DFT results

Crystal; Space group; Case; Method; Remark; Theoretical bandgap [eV]
Ti5Mo6Cu; Immm; -; DFT-r2SCAN; -; 0.00
Ba2Pt4Sn3Bi; P-4m2; -; HISS; -; 0.00
CuAgB2Se4; I-4; +1.5% biaxial strain in the (001) plane, other dimensions held; ωB97X; -; 7.07
NbRh7; Fm-3m; -; DFT-HSE06; -; 0.00
Y3NbO7; Cmcm; biaxially strained by +2.4% in the (001) plane, cell otherwise fixed; GW (G0W0 from r2SCAN); -; 4.71
MgSn2HgSe4; Imma; Imma order with 62% unlike pairs; DFT-HSE06; -; 0.00
Mg3S2Se; Cm; -; r2SCANh; -; 4.19
AgZnNbO4; I-4; -; DFT-HSE06; -; 3.72
C8H7SbO2; P2_1; -; N12; -; 2.20
ordered Si1.5Ge0.5C3; Cm; uniaxial ε_[100] = +2.4%, ε⊥ = 0; DFT-PBEsol; doubtful: the gap is so narrow that the bands may be crossed or inverted; 0.06
RbLiMoO4; P6_3; -; evGW@r2SCAN; -; 7.67
TaW2Mo5; P4/mmm; -; TPSS; -; 0.00
antiperovskite Ca3SnO; Pm-3m; -; SCAN; doubtful: the gap is so narrow that the bands may be crossed or inverted; 0.11
AuSnSb; P2_13; biaxially strained by +3% in the (001) plane, cell otherwise fixed; DFT-r2SCAN; -; 0.00
Fe2Co2Pd3; R3m; +2.4% (0001) biaxial strain; DFT-HSE06; -; 0.00
Ga5Al2N7; Imm2; Imm2-ordered, unlike-pair fraction 43%; DFT-r2SCAN; -; 2.66